DFT-LDA predicts that HfZrGe2O8 [Cmm2] has a hole eff. mass (directional harmonic avg.) of 1.932 m_0.
r²SCAN gives ordered Ga₀.₇₅Al₀.₂₅Sb [#160] a hole eff. mass (directional harmonic avg.) of 0.089 m_0.
GGA-PBEsol predicts that Li4BaN2 [I41/amd] has a hole eff. mass (directional harmonic avg.) of 1.935 m_0.
WC predicts that HfSi₃O₈ [#5] (+1.6% [001] uniaxial strain) (remark: doubtful) has a hole eff. mass (directional harmonic avg.) of 1.971 m_0.
optB86b-vdW predicts that LaNbO₄ [#115] has a hole eff. mass (directional harmonic avg.) of 6.883 m_0.
GGA-PBEsol gives perovskite RbMnF3 [Pm-3m] (-4.5% biaxial strain in the (001) plane) (remark: doubtful) a hole eff. mass (directional harmonic avg.) of 2.325 m_0 and a strain energy E_s of 30.70 meV atom⁻¹.
GGA-PBE gives Cs₂MnNiI₆ [#164] (remark: doubtful) a hole eff. mass (directional harmonic avg.) of 2.371 m_0.
r²SCAN predicts that InGaS₂Te [#44] (remark: doubtful) has a hole eff. mass (directional harmonic avg.) of 0.667 m_0.
GGA-PBE predicts that Sr₂HfTiO₆ [#87] ((001)-plane biaxial strain: +2.4%) (remark: doubtful) has a hole eff. mass (directional harmonic avg.) of 1.676 m_0.
GGA-PBEsol gives ordered Ga₀.₂₅Al₀.₇₅N [#156] ((0001) in-plane biaxial strain of +3%, no out-of-plane cell relaxation) a hole eff. mass (directional harmonic avg.) of 0.650 m_0, a strain energy E_s of 28.08 meV atom⁻¹ and an average in-plane normal stress (+ tensile, − compressive) of 13.32 GPa.
rev-vdW-DF2 gives ordered Sn₀.₇₅Ge₀.₂₅O [#8] a hole eff. mass (directional harmonic avg.) of 0.997 m_0.
Measurements on TiO2 (anatase, I41/amd) find a hole mass of 0.8 m_e. WC gives TiO₂ [#180] (remark: doubtful) a hole eff. mass (directional harmonic avg.) of 1.676 m_0.